Relaxed structures from a DFT study of an N vacancy near the interface of SiO2 on the polar faces of GaN

They can include metastable forms and reference structures, such as a clean host or a free molecule. Learned potentials proposed many of the starting structures, and made any amorphous part.

A periodic cell (Ga79H6N74O73Si33, charge -4, net moment 1 μB), relaxed in r2SCAN:
265
Lattice="11.4786 0 0 -0.4415 11.4701 0 0.483 -0.349 25.1699" pbc="T T T"
N 2.232 8.876 0.367
N 8.49 7.258 0.524
N 4.64 11.158 0.498
N 9.391 4.241 0.691
N 3.276 5.801 0.668
N 0.136 6.524 0.721
N 1.91 0.492 0.839
N 1.048 3.528 0.85
N 6.26 4.906 0.76
Ga 4.371 9.195 0.841
N 10.728 9.619 0.849
N 10.356 1.257 0.917
N 7.225 1.965 0.894
N 4.131 2.743 0.947
N 7.791 10.429 0.851
Ga 1.931 7.111 1.233
Ga 6.781 0.125 1.341
Ga 3.772 0.874 1.298
Ga 8.014 5.505 1.272
Ga 10.254 7.789 1.25
Ga 1.07 10.111 1.324
Ga 8.996 2.486 1.436
Ga 2.826 4.072 1.404
Ga 11.142 4.787 1.362
Ga 5.128 6.431 1.367
Ga 7.02 8.548 1.415
Ga 0.613 1.761 1.499
Ga 5.9 3.221 1.53
Ga 9.484 10.947 1.515
N 4.175 9.317 3.139
N 1.944 7.072 3.223
N 10.302 7.814 3.249
N 6.806 0.157 3.322
N 3.734 0.91 3.292
N 2.816 4.013 3.347
N 11.185 4.761 3.32
N 8.104 5.535 3.269
N 1.075 10.099 3.279
N 0.638 1.72 3.414
N 8.995 2.48 3.387
N 5.918 3.217 3.44
N 5.03 6.262 3.37
N 7.282 8.591 3.398
N 9.479 10.899 3.436
Ga 1.972 0.409 3.939
Ga 3.269 5.808 3.938
Ga 0.175 6.569 3.889
Ga 5.472 8.077 3.906
Ga 2.446 8.844 3.868
Ga 10.794 9.577 3.95
Ga 4.598 11.067 3.895
Ga 10.342 1.221 4.021
Ga 7.234 1.923 4.003
Ga 4.131 2.7 3.974
Ga 1.053 3.519 3.983
Ga 9.413 4.28 3.97
Ga 6.356 5.028 3.988
Ga 8.565 7.3 3.963
Ga 7.691 10.365 3.987
N 1.951 0.423 5.89
N 7.237 1.949 5.945
N 4.139 2.723 5.927
N 1.051 3.504 5.918
N 9.424 4.273 5.924
N 6.365 5.03 5.943
N 3.272 5.805 5.893
N 0.178 6.564 5.867
N 8.569 7.3 5.936
N 5.481 8.082 5.898
N 2.409 8.855 5.854
N 10.796 9.597 5.909
N 7.693 10.375 5.946
N 4.6 11.118 5.884
N 10.344 1.21 5.961
Ga 3.714 0.918 6.532
Ga 2.817 4.031 6.528
Ga 11.202 4.78 6.526
Ga 1.954 7.081 6.506
Ga 10.329 7.825 6.55
Ga 1.089 10.115 6.542
Ga 6.796 0.164 6.568
Ga 0.651 1.706 6.558
Ga 9 2.478 6.562
Ga 5.918 3.246 6.555
Ga 8.109 5.535 6.611
Ga 5.038 6.312 6.564
Ga 7.235 8.586 6.561
Ga 4.167 9.341 6.552
Ga 9.467 10.877 6.553
N 1.962 7.083 8.443
N 6.811 0.176 8.518
N 3.706 0.935 8.477
N 0.666 1.709 8.503
N 8.997 2.474 8.494
N 5.92 3.26 8.505
N 2.806 4.05 8.454
N 11.193 4.771 8.464
N 5.05 6.313 8.529
N 10.316 7.841 8.514
N 7.239 8.597 8.53
N 4.177 9.345 8.507
N 1.093 10.138 8.503
N 9.482 10.883 8.499
N 8.094 5.534 8.58
Ga 4.117 2.755 9.041
Ga 10.361 1.221 9.111
Ga 1.059 3.512 9.134
Ga 0.209 6.554 9.053
Ga 10.819 9.633 9.139
Ga 4.588 11.138 9.141
Ga 1.969 0.439 9.223
Ga 7.231 1.972 9.154
Ga 9.443 4.242 9.156
Ga 6.314 5.024 9.249
Ga 3.274 5.814 9.157
Ga 8.537 7.325 9.181
Ga 5.486 8.083 9.24
Ga 2.409 8.845 9.161
Ga 7.718 10.381 9.163
N 4.065 2.8 10.924
N 10.374 1.229 11.005
N 0.202 6.568 10.963
N 7.207 1.984 11.109
N 1.032 3.549 11.058
N 9.431 4.21 11.084
N 3.28 5.828 11.073
N 2.414 8.832 11.07
N 10.85 9.608 11.127
N 7.768 10.398 11.102
N 4.59 11.178 11.067
N 2.001 0.439 11.244
N 8.553 7.318 11.195
N 5.527 8.078 11.21
N 6.282 4.995 11.277
Ga 10.368 7.808 11.44
Ga 6.814 0.174 11.689
Ga 3.807 1.06 11.687
Ga 9.016 2.411 11.744
Ga 5.783 3.144 11.71
Ga 2.787 4.059 11.739
Ga 11.198 4.814 11.656
Ga 9.554 10.94 11.707
Ga 8.108 5.467 11.765
Ga 1.946 7.068 11.787
Ga 0.612 1.764 11.868
Ga 4.955 6.333 11.943
Ga 7.264 8.666 11.885
Ga 4.152 9.39 11.867
Ga 1.158 10.08 11.866
O 4.869 2.046 13.195
H 2.805 4.004 13.265
H 1.785 6.911 13.292
O 6.595 -0.129 13.44
O 11.036 5.418 13.371
O 10.118 11.248 13.421
O 8.933 1.894 13.495
O 8.354 5.26 13.536
O 1.325 9.643 13.636
O 7.369 8.987 13.694
O 4.739 6.354 13.794
Si 9.754 5.341 14.316
Si 9.666 0.742 14.366
Si 6.913 10.353 14.447
Si 4.899 2.381 14.793
O 6.047 3.547 14.911
Si 2.237 9.424 14.925
O 3.101 8.054 15.02
O 3.287 10.67 15.028
Si 3.865 6.632 15.118
O 8.168 11.19 15.09
O 3.447 2.893 15.307
O 9.883 4.069 15.298
O 2.734 5.451 15.337
O 9.699 6.676 15.282
O 10.563 1.493 15.516
O 5.306 1.14 15.745
O 5.832 10.111 15.659
O 0.882 3.431 15.759
Si 2.405 3.974 15.916
Si 10.817 3.002 16.042
O 7.391 5.694 16.037
Si 4.542 11.033 15.98
Si 6.767 4.186 16.211
O 1.34 9.438 16.274
Si 8.554 6.801 16.403
O 4.749 6.688 16.535
O 8.146 8.372 16.619
O 7.816 3.122 16.82
O 10.351 9.861 16.925
O 5.589 4.35 17.324
O 2.596 4.051 17.506
Si 8.863 9.546 17.495
Si 0.364 9.565 17.517
O 4.09 10.782 17.516
O 10.31 3.062 17.616
Si 5.231 5.846 17.849
O 7.889 10.819 17.752
O 9.106 6.352 17.866
Si 8.759 3.039 18.142
O 0.397 8.189 18.402
O 0.845 10.808 18.471
O 6.573 6.332 18.675
Si 2.678 4.825 18.9
O 4.023 5.741 18.922
Si 4.721 -0.201 19.043
O 8.455 1.68 18.951
O 9.195 9.061 19.014
Si 7.853 0.187 19.069
O 8.335 4.265 19.135
O 1.396 5.788 19.128
Si 8.11 5.878 19.059
O 6.265 0.219 19.209
O 3.859 1.155 19.282
Si 0.896 7.247 19.63
Si 1.056 -0.174 20.011
O 2.751 3.629 19.968
O 3.838 10.036 20.014
O 1.533 1.347 20.313
Si 3.005 2.077 20.319
O 2.184 7.958 20.302
Si 9.316 10.002 20.339
O 10.526 11.081 20.322
O 8.54 6.561 20.447
O 7.988 10.916 20.397
O 11.156 6.984 20.684
Si 2.714 9.341 20.965
O 1.455 10.358 21.011
Si 9.696 7.279 21.337
O 9.519 8.886 21.462
O 3.863 2.191 21.675
O 5.392 0.113 22.225
O 3.127 9.018 22.491
Si 4.813 1.489 22.784
O 9.478 6.726 22.847
O 5.779 8.989 22.894
O 4.929 4.531 23.445
O 1.025 7.664 23.441
O 11.021 4.66 23.499
O 5.997 2.28 23.553
O 9.802 2.285 23.602
O 8.318 4.418 23.61
O 2.317 5.041 23.562
O 4.177 6.948 23.57
Ga 5.655 10.66 23.62
O 1.145 1.262 23.731
O 7.812 -0.219 23.772
Si 2.169 8.728 23.805
O 8.348 8.73 23.791
O 9.939 10.731 23.793
O 3.707 0.967 23.908
Ga 0.762 5.917 23.947
O 6.837 6.737 23.893
Si 5.525 7.811 23.938
O 1.508 10.235 23.861
Si 9.767 3.827 24.041
Ga 6.569 4.044 24.017
Si 3.783 5.439 24.047
Si 8.434 7.156 24.029
Ga 10.878 0.961 24.128
Si 2.292 0.29 24.26
Si 8.488 10.237 24.273
H 7.676 1.59 25.039
H 1.537 3.125 24.997
H 11.151 9.401 25.005
H 4.728 2.423 25.104

A periodic cell (Ga79H6N74O73Si33, charge -4, net moment 1 μB), relaxed in r2SCAN:
265
Lattice="11.4786 0 0 -0.4415 11.4701 0 0.483 -0.349 25.1699" pbc="T T T"
N 2.132 8.886 0.277
N 8.585 7.185 0.401
N 3.267 5.76 0.622
N 9.371 4.203 0.677
N 6.213 4.962 0.709
N 0.164 6.502 0.686
N 4.56 11.075 0.678
N 1.88 0.481 0.809
N 1.024 3.498 0.837
N 10.683 9.61 0.817
N 7.684 10.307 0.843
N 10.295 1.203 0.916
N 7.173 1.928 0.905
N 4.112 2.714 0.952
Ga 4.096 9.068 1.006
Ga 7.986 5.498 1.218
Ga 1.964 7.105 1.193
Ga 10.284 7.758 1.2
Ga 11.127 4.775 1.332
Ga 5.077 6.687 1.31
Ga 1.015 10.112 1.295
Ga 6.737 0.089 1.421
Ga 3.721 0.869 1.376
Ga 8.955 2.463 1.428
Ga 2.809 4.06 1.388
Ga 7.093 8.39 1.374
Ga 0.562 1.735 1.478
Ga 5.87 3.267 1.5
Ga 9.401 10.892 1.498
N 8.091 5.557 3.228
N 1.927 7.105 3.198
N 10.286 7.821 3.212
N 3.697 0.949 3.338
N 2.799 4.047 3.332
N 11.168 4.774 3.294
N 5.02 6.352 3.299
N 4.144 9.397 3.316
N 1.048 10.115 3.255
N 6.785 0.182 3.37
N 0.61 1.732 3.396
N 8.973 2.495 3.376
N 5.895 3.259 3.418
N 7.261 8.617 3.383
N 9.445 10.902 3.418
Ga 1.937 0.423 3.947
Ga 9.394 4.3 3.94
Ga 6.33 5.086 3.93
Ga 3.265 5.854 3.893
Ga 0.164 6.582 3.86
Ga 8.547 7.318 3.939
Ga 5.453 8.134 3.944
Ga 2.413 8.868 3.898
Ga 10.769 9.584 3.927
Ga 10.314 1.228 4.002
Ga 7.211 1.965 4.001
Ga 4.111 2.744 3.974
Ga 1.036 3.536 3.961
Ga 7.669 10.376 4.004
Ga 4.569 11.126 3.974
N 0.167 6.582 5.844
N 1.931 0.442 5.893
N 10.327 1.227 5.943
N 7.22 1.982 5.941
N 4.124 2.755 5.925
N 1.037 3.524 5.898
N 9.409 4.295 5.899
N 6.345 5.064 5.902
N 3.268 5.835 5.86
N 8.557 7.323 5.915
N 5.474 8.108 5.923
N 2.379 8.877 5.878
N 10.779 9.615 5.89
N 4.587 11.166 5.942
N 7.676 10.398 5.958
Ga 3.689 0.957 6.545
Ga 0.632 1.73 6.545
Ga 8.988 2.502 6.544
Ga 5.904 3.283 6.54
Ga 2.803 4.065 6.508
Ga 11.187 4.8 6.503
Ga 1.94 7.095 6.495
Ga 10.319 7.841 6.531
Ga 1.065 10.136 6.546
Ga 9.455 10.896 6.544
Ga 6.789 0.199 6.582
Ga 8.091 5.557 6.582
Ga 5.026 6.335 6.558
Ga 7.23 8.606 6.566
Ga 4.148 9.37 6.551
N 2.797 4.074 8.437
N 11.184 4.79 8.444
N 1.954 7.096 8.434
N 6.807 0.2 8.527
N 3.69 0.962 8.486
N 0.655 1.73 8.489
N 8.989 2.494 8.477
N 5.913 3.284 8.494
N 5.041 6.33 8.523
N 10.309 7.857 8.498
N 7.236 8.615 8.531
N 4.168 9.364 8.508
N 1.08 10.158 8.504
N 9.477 10.902 8.489
N 8.084 5.551 8.556
Ga 4.108 2.782 9.034
Ga 0.201 6.569 9.039
Ga 10.352 1.241 9.097
Ga 7.226 1.997 9.146
Ga 1.052 3.532 9.114
Ga 9.435 4.26 9.134
Ga 2.4 8.86 9.15
Ga 10.808 9.648 9.128
Ga 4.578 11.159 9.134
Ga 1.954 0.461 9.219
Ga 6.308 5.045 9.239
Ga 3.266 5.832 9.151
Ga 8.533 7.337 9.166
Ga 5.478 8.101 9.231
Ga 7.714 10.401 9.155
N 4.063 2.819 10.917
N 10.371 1.245 10.991
N 1.033 3.561 11.037
N 0.198 6.582 10.952
N 7.207 2.002 11.101
N 9.43 4.224 11.062
N 3.278 5.843 11.067
N 2.409 8.844 11.057
N 10.846 9.621 11.115
N 7.768 10.412 11.091
N 4.587 11.192 11.062
N 1.994 0.455 11.238
N 8.552 7.325 11.18
N 5.526 8.09 11.203
N 6.284 5.01 11.268
Ga 10.364 7.823 11.424
Ga 11.198 4.823 11.633
Ga 6.813 0.189 11.674
Ga 3.803 1.076 11.672
Ga 9.017 2.428 11.733
Ga 5.783 3.16 11.697
Ga 2.781 4.074 11.731
Ga 9.553 10.956 11.691
Ga 8.111 5.476 11.754
Ga 1.942 7.082 11.778
Ga 1.154 10.093 11.847
Ga 0.607 1.781 11.857
Ga 4.955 6.345 11.933
Ga 7.268 8.676 11.862
Ga 4.149 9.401 11.853
O 4.886 2.039 13.176
H 2.792 4.013 13.257
H 1.785 6.918 13.284
O 6.625 -0.123 13.427
O 11.064 5.389 13.36
O 10.144 11.269 13.398
O 8.952 1.911 13.487
O 8.379 5.239 13.52
O 1.339 9.643 13.612
O 7.412 8.99 13.669
O 4.752 6.343 13.789
Si 9.691 0.756 14.349
Si 9.779 5.33 14.299
Si 6.954 10.354 14.42
Si 4.923 2.366 14.773
O 6.073 3.532 14.892
Si 2.267 9.423 14.888
O 3.113 8.044 15.009
O 3.333 10.657 14.97
Si 3.882 6.625 15.114
O 8.202 11.194 15.072
O 9.719 6.679 15.248
O 3.469 2.878 15.278
O 9.91 4.078 15.309
O 2.758 5.44 15.352
O 10.589 1.498 15.503
O 5.876 10.095 15.629
O 5.329 1.125 15.728
O 0.909 3.43 15.772
Si 2.439 3.954 15.912
Si 4.581 11.011 15.933
Si 10.843 3.003 16.04
O 7.413 5.688 16.012
Si 6.796 4.177 16.186
O 1.38 9.476 16.239
Si 8.578 6.794 16.374
O 4.77 6.688 16.531
O 8.17 8.363 16.602
O 7.844 3.115 16.803
O 10.379 9.848 16.874
O 5.621 4.343 17.302
O 2.667 3.99 17.5
Si 8.897 9.542 17.461
Si 0.392 9.555 17.471
O 4.132 10.72 17.465
O 10.333 3.047 17.615
O 7.916 10.809 17.728
Si 5.264 5.836 17.834
O 9.136 6.336 17.832
Si 8.779 3.029 18.129
O 0.449 8.154 18.315
O 0.853 10.784 18.451
O 6.606 6.329 18.656
O 8.463 1.669 18.935
Si 2.731 4.778 18.886
O 4.067 5.708 18.918
Si 4.743 -0.225 18.976
Si 7.874 0.171 19.045
Si 8.143 5.871 19.03
O 9.257 9.071 18.979
O 3.874 1.136 19.145
O 8.358 4.258 19.119
O 1.442 5.742 19.072
O 6.284 0.19 19.194
Si 0.956 7.216 19.543
Si 1.085 -0.209 19.995
O 2.804 3.588 19.967
O 3.857 10.046 19.991
O 2.256 7.92 20.2
O 1.614 1.289 20.315
Si 3.08 2.025 20.256
Si 9.359 10.004 20.31
O 10.55 11.104 20.313
O 8.586 6.572 20.405
O 8.012 10.892 20.37
O 11.215 6.977 20.595
Si 2.741 9.295 20.91
O 1.448 10.265 20.97
Si 9.772 7.276 21.268
O 9.583 8.881 21.422
O 4.028 2.056 21.551
O 5.296 -0.097 22.419
O 3.17 8.923 22.43
Si 4.842 1.403 22.787
O 9.604 6.705 22.774
Si 5.654 7.526 23.132
O 4.89 4.38 23.424
O 1.01 7.651 23.358
O 6.061 2.184 23.507
O 11.04 4.594 23.506
O 2.302 5.013 23.502
O 4.246 6.822 23.545
O 9.771 2.228 23.591
O 8.333 4.364 23.575
O 6.944 6.565 23.614
O 1.073 1.231 23.729
O 8.287 8.645 23.698
Si 2.139 8.732 23.731
O 1.562 10.27 23.74
O 7.729 -0.311 23.771
O 9.856 10.66 23.818
O 3.642 1.091 23.891
Ga 0.757 5.9 23.909
Si 8.504 7.069 23.924
Ga 5.543 10.662 23.93
Si 9.77 3.771 24.029
Ga 6.573 3.995 23.986
Si 3.774 5.337 24.024
O 5.586 8.845 24.05
Ga 10.817 0.891 24.131
Si 2.273 0.312 24.231
Si 8.399 10.137 24.259
H 7.628 1.543 25.049
H 1.512 3.102 24.984
H 11.098 9.397 24.974
H 4.664 2.375 25.107

A periodic cell (Ga79H6N74O73Si33, charge -3), relaxed in r2SCAN:
265
Lattice="11.4786 0 0 -0.4415 11.4701 0 0.483 -0.349 25.1699" pbc="T T T"
N 2.212 8.897 0.37
N 8.529 7.209 0.495
N 4.6 11.187 0.494
N 9.42 4.204 0.683
N 3.383 5.875 0.705
N 0.162 6.509 0.72
N 1.887 0.494 0.825
N 1.074 3.527 0.846
N 6.302 4.861 0.753
Ga 4.166 9.304 0.848
N 10.7 9.597 0.835
N 10.321 1.211 0.917
N 7.223 1.925 0.893
N 4.129 2.761 0.933
N 7.679 10.274 0.857
Ga 1.939 7.109 1.248
Ga 10.276 7.763 1.249
Ga 6.756 0.097 1.349
Ga 3.732 0.909 1.3
Ga 8.055 5.455 1.269
Ga 1.022 10.128 1.324
Ga 8.989 2.461 1.443
Ga 2.849 4.102 1.411
Ga 11.16 4.771 1.365
Ga 5.266 6.391 1.411
Ga 7.082 8.351 1.444
Ga 0.586 1.754 1.489
Ga 5.904 3.191 1.529
Ga 9.418 10.89 1.496
N 4.155 9.311 3.08
N 1.935 7.069 3.222
N 10.289 7.799 3.239
N 6.784 0.144 3.314
N 3.712 0.911 3.282
N 2.808 4.013 3.344
N 11.179 4.753 3.316
N 8.1 5.521 3.259
N 1.054 10.096 3.269
N 0.617 1.715 3.402
N 8.98 2.469 3.385
N 5.905 3.21 3.433
N 5.026 6.262 3.363
N 7.258 8.569 3.383
N 9.45 10.88 3.413
Ga 1.95 0.408 3.939
Ga 3.259 5.804 3.943
Ga 0.164 6.559 3.897
Ga 5.448 8.075 3.921
Ga 2.424 8.842 3.865
Ga 10.773 9.565 3.944
Ga 4.573 11.066 3.888
Ga 10.323 1.202 4.013
Ga 7.218 1.913 4.004
Ga 4.119 2.698 3.979
Ga 1.044 3.509 3.985
Ga 9.41 4.267 3.972
Ga 6.354 5.016 3.996
Ga 8.557 7.281 3.973
Ga 7.667 10.35 3.981
N 2.396 8.848 5.837
N 1.934 0.415 5.884
N 7.215 1.941 5.935
N 4.122 2.718 5.923
N 1.037 3.494 5.917
N 9.412 4.268 5.919
N 6.349 5.024 5.937
N 3.26 5.796 5.887
N 0.164 6.556 5.864
N 8.552 7.293 5.928
N 5.459 8.077 5.888
N 10.779 9.584 5.894
N 7.673 10.361 5.926
N 4.58 11.106 5.864
N 10.326 1.197 5.952
Ga 3.701 0.911 6.526
Ga 8.978 2.472 6.547
Ga 2.803 4.025 6.535
Ga 11.188 4.773 6.529
Ga 1.942 7.073 6.51
Ga 1.071 10.102 6.533
Ga 9.447 10.858 6.541
Ga 6.779 0.152 6.561
Ga 0.633 1.697 6.555
Ga 5.9 3.24 6.561
Ga 8.092 5.529 6.614
Ga 5.021 6.305 6.575
Ga 10.314 7.817 6.555
Ga 7.216 8.578 6.567
Ga 4.147 9.336 6.562
N 1.948 7.07 8.439
N 6.8 0.168 8.5
N 3.696 0.926 8.465
N 0.643 1.697 8.514
N 8.967 2.476 8.473
N 5.896 3.257 8.504
N 2.785 4.039 8.462
N 11.178 4.766 8.467
N 5.027 6.304 8.527
N 10.299 7.834 8.512
N 7.222 8.589 8.52
N 4.16 9.336 8.501
N 1.077 10.121 8.49
N 9.465 10.863 8.481
N 8.074 5.53 8.572
Ga 10.304 1.203 9.049
Ga 7.202 1.964 9.149
Ga 4.101 2.742 9.055
Ga 1.041 3.516 9.116
Ga 9.418 4.24 9.149
Ga 0.195 6.556 9.061
Ga 10.806 9.621 9.147
Ga 1.975 0.405 9.178
Ga 3.258 5.809 9.17
Ga 8.515 7.32 9.19
Ga 2.401 8.83 9.183
Ga 7.698 10.368 9.158
Ga 4.582 11.121 9.154
Ga 6.294 5.023 9.261
Ga 5.466 8.077 9.264
N 4.037 2.788 10.935
N 10.309 1.219 10.957
N 0.183 6.548 10.97
N 7.193 1.986 11.097
N 0.993 3.502 11.088
N 9.409 4.21 11.07
N 3.254 5.805 11.086
N 2.385 8.819 11.07
N 10.834 9.606 11.137
N 7.76 10.396 11.093
N 4.586 11.183 11.057
N 8.54 7.313 11.195
N 5.522 8.059 11.206
N 1.986 0.429 11.257
N 6.265 4.985 11.28
Ga 0.577 1.685 11.473
Ga 10.353 7.801 11.454
Ga 6.793 0.167 11.672
Ga 3.827 1.04 11.709
Ga 8.97 2.434 11.739
Ga 5.768 3.141 11.72
Ga 11.159 4.814 11.659
Ga 9.532 10.922 11.717
Ga 2.781 4.045 11.761
Ga 8.085 5.471 11.771
Ga 1.935 7.072 11.8
Ga 4.942 6.345 11.948
Ga 7.233 8.66 11.878
Ga 1.158 10.039 11.893
Ga 4.134 9.393 12.083
O 4.876 2.068 13.203
O 10.697 -0.035 13.344
H 2.705 3.949 13.282
H 1.755 6.902 13.303
O 6.707 -0.005 13.448
O 11.058 5.343 13.391
O 9.012 1.988 13.502
O 8.373 5.243 13.532
O 7.406 9.04 13.669
O 1.298 9.669 13.674
O 4.74 6.335 13.798
Si 9.764 5.336 14.326
Si 9.737 0.812 14.35
Si 6.971 10.412 14.424
Si 4.92 2.403 14.803
O 6.073 3.563 14.916
Si 2.263 9.442 14.93
O 3.105 8.061 15.035
O 8.284 11.196 15.036
Si 3.878 6.647 15.123
O 3.305 10.691 15.062
O 3.462 2.915 15.302
O 2.744 5.471 15.35
O 9.709 6.701 15.252
O 9.888 4.108 15.362
O 10.617 1.539 15.521
O 5.894 10.176 15.64
O 5.322 1.168 15.759
O 0.902 3.467 15.773
Si 2.43 3.996 15.925
O 7.416 5.708 16.035
Si 4.579 11.056 15.982
Si 10.842 3.042 16.079
Si 6.794 4.201 16.216
O 1.371 9.458 16.287
Si 8.578 6.821 16.391
O 4.772 6.706 16.533
O 8.174 8.393 16.613
O 7.838 3.133 16.834
O 10.375 9.888 16.927
O 5.616 4.369 17.329
O 2.637 4.054 17.513
Si 0.388 9.588 17.516
Si 8.888 9.567 17.491
O 4.151 10.79 17.525
O 10.336 3.072 17.649
Si 5.257 5.868 17.845
O 7.913 10.842 17.753
O 9.134 6.369 17.853
Si 8.778 3.055 18.157
O 0.413 8.212 18.404
O 0.866 10.828 18.478
O 6.599 6.361 18.668
Si 2.709 4.846 18.895
O 4.052 5.763 18.925
Si 4.756 -0.184 19.048
O 8.479 1.698 18.972
Si 8.132 5.9 19.042
O 9.22 9.077 19.012
Si 7.88 0.203 19.077
O 8.353 4.288 19.14
O 1.426 5.811 19.113
O 6.294 0.242 19.239
O 3.881 1.166 19.29
Si 0.922 7.264 19.617
Si 1.077 -0.152 20.012
O 2.768 3.655 19.972
O 3.871 10.051 20.022
O 1.546 1.373 20.31
Si 3.016 2.1 20.305
O 2.201 7.979 20.305
Si 9.345 10.012 20.337
O 10.552 11.092 20.342
O 8.559 6.585 20.433
O 8.016 10.924 20.404
O 11.187 6.987 20.677
Si 2.736 9.363 20.956
O 1.488 10.391 21.019
Si 9.725 7.287 21.313
O 9.553 8.893 21.463
O 3.863 2.224 21.674
O 5.381 0.132 22.226
O 3.138 9.029 22.493
Si 4.79 1.508 22.776
O 9.511 6.701 22.82
O 5.784 9.033 22.989
O 4.973 4.57 23.449
O 1.04 7.647 23.442
O 11.058 4.627 23.504
O 5.98 2.28 23.566
O 9.777 2.267 23.592
O 8.346 4.441 23.621
O 2.365 5.039 23.645
O 4.197 6.987 23.62
Ga 5.632 10.724 23.642
O 1.099 1.249 23.731
O 7.809 -0.23 23.811
Si 2.16 8.737 23.782
O 8.343 8.674 23.757
O 3.677 0.978 23.895
Ga 0.783 5.9 23.945
O 6.834 6.731 23.918
O 1.484 10.231 23.854
O 9.904 10.682 23.865
Si 9.789 3.808 24.033
Ga 6.597 4.025 24.007
Si 8.459 7.099 23.996
Si 5.549 7.826 23.983
Ga 10.835 0.929 24.125
Si 3.836 5.465 24.08
Si 2.264 0.292 24.245
Si 8.441 10.165 24.278
H 7.68 1.557 25.038
H 1.559 3.131 24.993
H 11.125 9.378 24.991
H 4.73 2.436 25.091
